Simulation summary

DFT-HSE06 predicts that a Sb-on-Pb substitution (Sb(Pb)) (4-fold site) in Pb3ZrTi2O9 in Pm (1 in 6) (remark: doubtful) has a total magnetic moment per cell of 1 Bohr magnetons.